Computed values

Within PBEsol, the (110) orthorhombic Mg-La-Ni-Al compound MgLaNiAl surface (Cmc21) (11.9 Å film) is found to have a surface formation energy of 1.33 J m⁻². the (100) orthorhombic Ag-Sn compound Ag5Sn surface (Cmmm) (6.3 Å film) was studied in PBEsol, where its surface formation energy equals 0.99 J m⁻². Within PBEsol, the (11-20) rhombohedral ordered Hf0.5Ti0.5Ni surface (R-3m) (8.3 Å film) is found to have a surface formation energy of 2.08 J m⁻². the (11-20) rhombohedral RhTeS2 surface (R-3m) (3.5 Å film) was studied in r2SCAN, where its surface formation energy equals 0.52 J m⁻². the (100) orthorhombic ordered Rb0.5Li0.5Cl surface (Cmcm) (10.2 Å film) was studied in HSE06, where its surface formation energy equals 0.23 J m⁻². A (110)-oriented surface of tetragonal cadmium sulfide (CdS) (P42/mnm) (17.5 Å film) was studied in Stillinger-Weber (force field), where its surface formation energy equals 0.90 J m⁻². Within HSE06, a (110)-oriented surface of tetragonal cerium disilicide (CeSi2) (I41/amd) (5.7 Å film) (remark: doubtful: it includes the strain energy of another functional's geometry) is found to have a surface formation energy of 1.00 J m⁻². the (010) monoclinic magnesium palladium phosphide MgPd3P surface (P21/m) (5.9 Å film) was studied in HSE12s (remark: doubtful: it includes the strain energy of another functional's geometry), where its surface formation energy equals 1.01 J m⁻².